First-principles data

| Crystal | System | Functional | Remark | Result |
|---|---|---|---|---|
| Au at the Σ5 (310)[001] symmetric tilt grain boundary in bcc Mo | one solute atom per 0.78 nm² | r2SCAN | not checked against measurements | free-surface segregation energy from a substitutional site in bulk Mo (negative if bound) (solute at its most stable site on either fracture surface) -2.45 eV |
| Ta at the Mo(110)/Si-terminated 3C-SiC(111) coincidence interface | areal solute density 1/0.84 nm⁻², commensurate 6:5 surface cells, θ = 19.5°, ε(SiC) = 2.3%, 0.2% | r2SCAN | not checked against measurements; an idealized interface, with no sites tried inside the SiC; includes a transfer of charge that parted faces wouldn't have | free-surface segregation energy from a substitutional site in bulk Mo (negative if bound) (solute on the SiC fracture surface) 1.92 eV |
| Br at the coincidence interface of Mo(001) with TiN(001) | one solute atom per 0.79 nm², matched at 8:9 surface cells, rotated by 45°, TiN strained by -0.7% and -0.7% | r2SCAN | not checked against measurements; an idealized interface, with no sites tried inside the TiN | free-surface segregation energy from a substitutional site in bulk Mo (negative if bound) (solute on the TiN fracture surface) -5.98 eV |